Calculated properties

DD-r2SCAN predicts that a vacant S site in zinc-blende ZnS [F-43m] (ground-state configuration in each charge state) (remark: not checked against measurements) has a lowest principal value of the elastic dipole tensor for q = -1, E_F = E_VBM (positive = expansive) of -13.6 eV, an elastic dipole tensor, middle principal component, q = -1, E_F at VBM, positive if the defect expands the lattice of -13.6 eV and a largest elastic dipole eigenvalue at charge -1, Fermi energy at the valence-band maximum (positive if the lattice expands) of -8.4 eV.
RPBE//rev-vdW-DF2 gives the reaction Rh(acac)* + H* → Rh* + Hacac* on Si-terminated MnP-type RhSi(011) (axes b < a < c) (Hacac: acetylacetone (enol), acac: acetylacetonate) (remark: the saddle is only one stage's, and another may be higher; the barrier may be far too high, as the path may not begin at the reactant's lowest pose; DFT didn't follow the whole path) an activation barrier with respect to the separately adsorbed reactants of 1.54 eV.
HSE06 gives BaMg₄Si₃ [P4/mmm] (after r2SCAN structural relaxation) (remark: its Fermi surface is small, so slight doping could change this greatly) a Fermi velocity averaged over the Fermi surface of 3.97 ×10⁵ m/s.
r2SCAN+rVV10 gives Nb on Hf's site beside a vacancy of S in free-standing monolayer 1T-HfS2 (remark: depends on the cell's size; not checked against measurements) a binding energy (neutral pair from neutral constituents, positive if bound) of 0.70 eV.
r2SCAN gives an O atom (bonded to 3 Ga; 2.67 Å from the defect) at an O vacancy (charge +2; the missing O was bonded to 1 Ga and 2 Zn; nearest metals Ga at 2.3 Å, Zn at 2.9 Å, Ga at 2.9 Å, Zn at 2.9 Å and Ga at 3.3 Å) in amorphous Ga-Zn mixed oxide with a molar Ga-to-Zn ratio of 5:1 (remark: not checked against measurements; a learned potential made the glass; without the cell's charged background, about 0.2 eV higher per unit of positive charge; with the core hole its sign may differ) an O 1s binding energy shift in the initial-state approximation, relative to the O mean in the pristine film of 0.51 eV and an initial-state oxygen 1s core-electron binding energy minus that of the same atom without the defect of 0.26 eV.
r2SCAN-D4//ωB97X-D3(BJ) gives the gas-phase dissociative electron attachment e⁻ + GeMe3(SiMe3) → GeMe3 + SiMe3⁻ (remark: not checked against measurements) a minimum energy thermochemically required for the reaction at 0 K of 2.34 eV.
r2SCAN+rVV10 predicts that a free-standing (001) slab of polar orthorhombic (Pca21) Hf₀.₅Zr₀.₅O₂ with 6 cation layers (c is the polar axis, cation planes alternate between Hf and Zr, equilibrium in-plane lattice, areas of the original cut, nothing adsorbed, face names follow the as-cut polarization) (remark: not checked against measurements; the film left that phase as it relaxed, and what it became depends on the search) has an average net cation charge from Bader analysis in cation layer 1, counted from the face with positive bound charge of 2.61 e, an average net cation charge from Bader analysis in cation layer 2, counted from the face with positive bound charge of 2.64 e, an average net cation charge from Bader analysis in cation layer 3, counted from the face with positive bound charge of 2.65 e, an average net cation charge from Bader analysis in cation layer 4, counted from the face with positive bound charge of 2.65 e, an average net cation charge from Bader analysis in cation layer 5, counted from the face with positive bound charge of 2.64 e and an average net cation charge from Bader analysis in cation layer 6, counted from the face with positive bound charge of 2.61 e.
r2SCAN predicts that an In atom (bonded to 5 O at 2.07 to 2.36 Å) in amorphous InGaZnO_x (In/Ga/Zn molar ratio 2/2/1) (pristine, quenched model 2) (remark: such values missed their lab check, which had only other elements; a learned potential made the glass) has a ¹¹⁵In C_Q of 327 MHz and an electric-field-gradient (EFG) asymmetry η of 0.38.
LC-ωPBE-D3(BJ)/SMD//B3LYP-D4 predicts that the aqueous cleavage of the Si-H bond of Si(OSiH3)(SiH3)2-H (a cluster model of silicon's native oxide) by water (associative route in pure H₂O, 3 explicit waters in addition to the reactants) (remark: this method missed its lab check; the change with temperature is unreliable) has a log10 k (Eyring, per bond, k in s⁻¹, 80 °C, pure water) of -2.4 and a log10 k (Eyring, per bond, k in s⁻¹, 160 °C, pure water) of -1.1.
LAK with a full core hole on r2SCAN geometries predicts that an O atom (neighbours Zn at 1.83 Å (which has 3 O), Zn at 1.94 Å (4 O), In at 2.03 Å (5 O)) in low-density a-InGaZnO₄ model with ρ = 4.75 g·cm⁻³ (non-defective cell, melt-quench realization 2, spectrum broadened by 1 eV, photon energies calibrated using the experimental ZnO peak) (remark: not checked against measurements; a learned potential made the glass) has a cross section at the 1st of 2 maxima in the O K-edge NEXAFS spectrum of 0.69 Mb and an absolute height of the 2nd of 2 peaks in the oxygen K-edge absorption spectrum of 0.81 Mb.
r2SCAN+SOC + Boltzmann transport with a constant mean free path predicts that LiPd [P-6m2] (after r2SCAN structural relaxation) (remark: the same calculation in r2SCAN missed its lab check; so anisotropic that a polycrystal's value can lie far from the mean) has a weak-field ordinary Hall coefficient at 295 K with the magnetic field along the a axis of -2.34 ×10⁻¹⁰ m³/C, a low-field ordinary Hall coefficient R_H at 295 K for B ∥ c of -0.596 ×10⁻¹⁰ m³/C and a low-field ordinary Hall constant at 295 K, averaged over field directions (positive if hole-like) of -1.76 ×10⁻¹⁰ m³/C.
r2SCAN ΔSCF on r2SCAN+rVV10 geometries predicts that a surface O atom (bonded to Si, and to Hf of the adsorbate; 0.3 Å below the adsorbate-free surface's top heavy atom) beside the adsorbed product of the step O-Hf(NEtMe)3* + H2 → O-HfH(NEtMe)2* + HNEtMe (earlier: Hf(NEtMe)4 binds at O-H and loses NEtMe as HNEtMe) on α-cristobalite SiO₂ (101) with silanol number α_OH = 4.9 nm⁻² (single silanols) (areal coverage of 0.61 per square nanometer) (remark: its lab check passed, but had no case like this; the product may have lower forms) has an O 1s BE (vs. E_vac of the adsorbate-free surface, one-point calibration to experiment) of 536.50 eV, an O 1s core-level shift with respect to the substrate line of -1.47 eV, an initial-state O 1s chemical shift referenced to the substrate signal of -0.81 eV and a screening component of the substrate-referenced oxygen 1s binding-energy shift of -0.66 eV.
ωB97M-V/SMD//B3LYP-D4 predicts that the aqueous HO₂⁻ etch step that breaks the Ge-Si bond of the SiGe model cluster GeH₂(SiH₃)-SiH₃ but not the etchant's O-O bond (reactants plus 3 explicit H2O, etchant conc. 1 M, direct non-adduct route) (remark: this method missed its lab check; no saddle was found, so a constrained structure stands in for it) has a relative Gibbs free energy of TS1 (Ge-O bond making, Ge-Si bond breaking, 25 °C, separated reactants = 0) of 118.7 kJ/mol.
r2SCAN + transition-state theory gives interstitial H in amorphous Ga2O3 (180-atom sample no. 8) (remark: a learned potential made the glass; the activation energy is too high, to judge by measurements) a common logarithm of the defect's effective diffusion coefficient in cm² s⁻¹, 100 °C, E_F = E_C, trapping at charge -1 included of -19.3, a common logarithm of the defect's effective diffusion coefficient in cm² s⁻¹, 200 °C, E_F = E_C, trapping at charge -1 included of -15.6, a common logarithm of the defect's effective diffusion coefficient in cm² s⁻¹, 300 °C, E_F = E_C, trapping at charge -1 included of -13.2 and a common logarithm of the defect's effective diffusion coefficient in cm² s⁻¹, 400 °C, E_F = E_C, trapping at charge -1 included of -11.5.
optB88-vdW//rev-vdW-DF2 gives the reaction Ti(C₂H₅)I₃* + H* → TiI₃* + C₂H₆* on Al-terminated γ-TiAl(110) (remark: the same calculation in rev-vdW-DF2 missed its lab check; a much lower path may exist) an activation barrier with respect to the separately adsorbed reactants of 1.44 eV.
scalar-relativistic ωB97M-V predicts that the F–Pb pair (neutral atoms, isolated) (lowest state found, E(AB) − E(A) − E(B)) (remark: not checked against measurements; lacks spin-orbit coupling, which matters here) has an interaction energy at a separation of 0.9 Å of 143.4 eV, an interaction energy at a separation of 1 Å of 90.14 eV, an interaction energy at a separation of 1.1 Å of 55.74 eV, an interaction energy at a separation of 1.2 Å of 32.69 eV, an interaction energy at a separation of 1.3 Å of 17.98 eV and an interaction energy at a separation of 1.4 Å of 8.717 eV.